DFT results

With GFN1-xTB (tight binding), we obtain for trigonal WTiS3Se [#156] (remark: doubtful: so small a gap may close between the k-points) a theoretical energy band gap of 0.03 eV.
Calculations on cubic V2HfO7 [#205] (+1.6% biaxial strain in the (111) plane) with HSE06 yield a theoretical energy band gap of 4.00 eV.